DFT results

Compound & Symmetry & Case & Method & Minimum distance between the two carbon atoms [Å] \\
\hline
orthorhombic Sc4B7C & Pmm2 & middle pair & r2SCAN & 3.090 \\
triclinic Mg12CSe11 & P1 & close pair & r2SCAN & 4.064 \\
monoclinic Mg2Cr2Fe4B7C & C2/m & far pair & PBEsol & 3.373 \\
monoclinic Mg12B23C & C2/m & close pair & r2SCAN & 1.659 \\
orthorhombic La4Ni3CO7 & Immm & far pair & r2SCAN & 3.878 \\